Simulation summary

- ordered ZnSe$_{0.25}$S$_{0.75}$ [P$\bar{4}$3m], La$_{Zn}$, ordered alloy: r2SCAN nearest-neighbor La-S distance (charge state +1) 2.70 Å, La off-site displacement, q = +1 0.47 Å